DFT results

r2SCAN+rVV10 run on O vacancy near the interface of amorphous HfO2 on one-layer WSe2, distance to interface 2 = 1.5 Å, in a-HfO2, Hf coordination number 3 (remark: one site in one model; a nearby site is lower; a lower state of another sort isn't counted; a lower structure may be missing; the same calculation in HSE06 missed its lab check) finished: spacing of the (q/q−1) and (q+1/q) charge transition levels, U_eff = ε(q/q−1) − ε(q+1/q), at q = +1 = 0.15 eV
DFT (r2SCAN) run on cuprite Cu2O, nitrogen-on-oxygen substitution, defect charge of -1 (remark: such values missed their lab check, which had only other elements) finished: initial-state contribution to the Cu 2p XPS binding-energy shift from the pristine crystal, averaged over 4 atoms 1.8 Å from the defect centre = -0.52 eV, initial-state contribution to the Cu 2p XPS binding-energy shift from the pristine crystal, averaged over 11 atoms 3.5 Å from the defect centre = -0.59 eV
DFT (r2SCAN) run on NiSi (#62), migration of the molybdenum interstitial, lattice parameters b < a < c (remark: not checked against measurements) finished: E_m along [010] = 3.08 eV, migration barrier within the (001) plane = 3.17 eV, E_m (3D), upper bound = 3.50 eV, transition-state solution energy of Mo, highest saddle, vs. elemental bulk Mo = 5.20 eV, energy cost of the true interstitial over the most stable form, where it replaces a host atom on its site = 2.25 eV, interstitial migration energy E_m along a path that never takes a substitutional site = 1.12 eV
ωB97M-V//r2SCAN+rVV10 run on WF6/aminated m-HfO2(001) (3.8 μ-NH2 and 3.8 μ-OH per nm²), coverage 0.95 per nm², reacted: split into WNH2F5 (with NH2 from the surface, on Hf and O) and F (on Hf), 1 W-F bond opened (remark: not checked against measurements; the surface is metastable, as it has a lower form; other products may be lower) finished: reactive adsorption energy from the gas (negative if exothermic) = -2.12 eV
HSE06 on r2SCAN geometries run on amorphous InGaZnO4 generated with a cooling rate of 3 K/ps, O atom (bonded to 1 In and 3 Zn; to 1 In and 2 Zn without the defect; 2.57 Å from the defect) at interstitial H (charge -1; as H on metal; nearest metals In at 1.8 Å, Ga at 2.7 Å, Zn at 2.9 Å, Ga at 2.9 Å and In at 2.9 Å) (remark: such values missed their lab check; a learned potential made the glass; usually not the lowest form at this charge; includes a lasting rearrangement of the glass) finished: ¹⁷O quadrupolar coupling constant C_Q = -1.75 MHz
PBEsol ΔSCF on r2SCAN+rVV10 geometries run on β-Si3N4 (0001) facet functionalized with NH2 at 6.0/nm² and NH at 6.0/nm², Si atom (in C3H7Cl2Si; bonded to C and 2 Cl, and to N of the surface) of the adsorbed product of the step N-H* + Si(nPr)Cl3 → N-Si(nPr)Cl2* + HCl, surface coverage 0.67 nm⁻² (remark: not checked against measurements; the product may have lower forms) finished: core-level Si 2p3/2 binding-energy shift (relative to Si bonded to C and 3 Cl in gaseous Si(nPr)Cl3) = -2.58 eV
rev-vdW-DF2 run on Ir(111) with subsurface interstitial N, weakest-bound N at 10.3 atoms/nm² (6/cell), most stable site at 2.15–4.3 Å depth, others still adsorbed finished: wavenumber ν̃ of the lowest of three localised nitrogen vibrations in a static lattice = 688 cm⁻¹, second lowest of the three N normal-mode frequencies in a rigid host = 698 cm⁻¹, ν_max(N) (highest of 3 modes, fixed host) = 767 cm⁻¹
BEEF-vdW on rescaled rev-vdW-DF2 geometries run on Ni in place of one W atom 4.4 Å below the W(110) surface (remark: the same calculation in rev-vdW-DF2 missed its lab check on pure metals) finished: energy of substituting an atom from ferromagnetic solid nickel for tungsten, with the removed atom going to solid tungsten = 1.09 eV
DFT (PBEsol) run on P21/c monoclinic phase of ZrO2 with La dopants on 6.25% of cation sites and Nb co-dopants on 6.25%, coherent with the (001) plane of the polar phase at -2% biaxial strain, in its own most stable orientation, one SQS supercell (Zr28La2Nb2O64) (remark: not checked against measurements) finished: pseudocubic lattice parameter, shortest axis = 4.985 Å, middle pseudocubic lattice parameter = 5.172 Å, longest pseudocubic lattice parameter = 5.431 Å
scalar-relativistic MP2 run on two-atom system of uncharged N and Ag in free space, pair energy minus the sum of the isolated-atom energies, lowest state found (remark: not checked against measurements) finished: interatomic potential at 1 Å = 43.78 eV, interatomic potential at 1.1 Å = 26.61 eV, interatomic potential at 1.2 Å = 15.82 eV, interatomic potential at 1.3 Å = 9.164 eV, interatomic potential at 1.4 Å = 5.281 eV, interatomic potential at 1.5 Å = 2.756 eV
HSE06 ΔSCF on r2SCAN+rVV10 geometries run on clean Ge(100)-p(2×2) surface with asymmetric dimers, surface Ge atom (bonded to 3 Ge, and to O of the adsorbate; 3.2 Å below the adsorbate-free surface's top heavy atom) beside reacted O3 (split into O (on Ge) and O2 (on Ge)), surface coverage 0.78 nm⁻² (remark: a 3p hole stands in for the 3d one; other products may be lower) finished: binding energy E_b of the germanium 3d5/2 level with respect to the vacuum level of the surface without adsorbates (calibrated to one measured line) = 34.47 eV, E_B(Ge 3d5/2) − E_B(substrate Ge 3d5/2) = 0.64 eV
LAK + Boltzmann transport with a constant mean free path run on low-temperature LaIr2Si2, r2SCAN lattice parameters and atomic positions (remark: not checked against measurements) finished: transverse Lorentz-force magnetoresistance Δρ/ρ (mean over three axes, B × MFP = 100 T nm) = 0.35 %, transverse Lorentz-force magnetoresistance Δρ/ρ (mean over three axes, B × MFP = 1000 T nm) = 16 %, longitudinal orbital MR (three-axis average, field × mean free path = 100 T nm) = 0.18 %, longitudinal orbital MR (three-axis average, field × mean free path = 1000 T nm) = 11 %